1. ordered LaNiGe0.5Si0.5 in P4mm, #99, As incorporated on the Si sublattice, 1 in 4: r²SCAN DOS within ~0.4 eV of EF 0.714 states/eV per atom
2. HfSnTe4 in P3m1, #156, I incorporated on the Te sublattice (site 3 of 4), 1 in 16: DFT-LDA DOS within ~0.4 eV of EF 0.446 states/eV per atom
3. Hf5N4 (10-11) surface in R-3m, #166, 11.0 Å film: TM (remark: doubtful: it includes the strain energy of another functional's geometry) specific surface energy 2.4 J/m^2
4. CsFeGaF6 (11-20) surface in P312, #149, 10.8 Å film: r²SCAN maximum local spin moment 3.573 μ_B
5. Ge5Si4C in R3m, #160: mBEEF calculated VBM–CBM gap 0.0 eV
6. Fe5Si (11-20) surface in P-3m1, #164, 5.9 Å film: GGA-PBEsol DOS within ~0.2 eV of EF 0.875 states/eV per atom, spin polarisation near the Fermi level -23.83 %, maximum local spin moment 2.479 μ_B
7. ordered GaP0.5As0.25Sb0.25 in Pm, #6, Si incorporated on the As sublattice, 1 in 4: r²SCAN calculated maximum gap around the Fermi energy 0.312 eV, calculated HOMO-LUMO gap 0.000 eV
8. ordered AgCl0.75Br0.25 in I-42m, #121, Te incorporated on the Cl sublattice (site 2 of 2), 1 in 12: r2SCAN+D3(BJ)-ATM (remark: doubtful: it includes the strain energy of another functional's geometry) substitution energy E_sub 1.8 eV
9. WTi3O8 in Immm, #71: HSE12s calculated VBM–CBM gap 0.0 eV
10. Cu3BiSe4 in I-42m, #121, Zr incorporated on the Bi sublattice, 1 in 4: HSE DOS within ~0.4 eV of EF 0.319 states/eV per atom
11. MnP-type RhSb (001) surface, 6.3 Å film: r2SCAN+SOC DOS within ~0.2 eV of EF 0.386 states/eV per atom
12. cadmium diarsenide (010) surface in Pna21, #33, 8.5 Å film: PBEsol+D3(BJ) work function 4.8 eV